HfO2(-111) (monoclinic, fluorinated, F coverage 18.3 nm⁻²), surface Hf atom (bonded to 3 O, 4 F and H; 2.2 Å below the adsorbate-free surface's top heavy atom) beside intact adsorbed trisilylamine, coverage 0.76 per nm²
functional: r²SCAN on r²SCAN+rVV10 geometries
remark: the surface is metastable, as it has a lower form; a bond of the surface opens
Bader charge of Hf (ground state): 2.68 e

A-La2O3, N-on-O substitution adjacent to a N-on-O substitution, charge +2, spin 1, on the O site with 6 La at a mean 2.73 Å and the O site with 4 La at a mean 2.39 Å, about Cs symmetry, nucleus: N with 1 N at 1.26 Å and 3 La at 2.46 to 2.61 Å, part of the defect, 1.26 Å from the atom with the most spin
functional: hybrid DFT (HSE06)
remark: the sign means little, as η is near 1
quadrupole coupling eQVzz/h of ¹⁴N: -0.50 MHz
field-gradient asymmetry η: 0.91

a single Sb adatom at an A step (with a square microfacet) of Au(111)
functional: transition-state theory on RPBE with r²SCAN+rVV10's prefactor
remark: the same calculation in r2SCAN+rVV10 missed its lab check on barriers; the prefactor is assumed, and may be tenfold off; only a scale, as the barrier is under 3 kT
rate per path of descending the step by exchange (250 °C): 2.1e+11 s⁻¹
rate per path of descending the step by exchange (400 °C): 3.6e+11 s⁻¹

wurtzite GaN (P63mc), Sr on Ga's site, charge +1, spin 1, about Cs symmetry, nucleus: Sr with 5 N at 2.30 to 3.00 Å, part of the defect, 2.34 Å from the atom with the most spin
functional: hybrid DFT (HSE06)
remark: rough, as it's sensitive to the k-mesh; the isotropic part lacks core polarization
principal ⁸⁷Sr hyperfine value (smallest in size): -14.4 MHz
principal ⁸⁷Sr hyperfine value (middle in size): -24.7 MHz
principal ⁸⁷Sr hyperfine value (largest in size): -35.6 MHz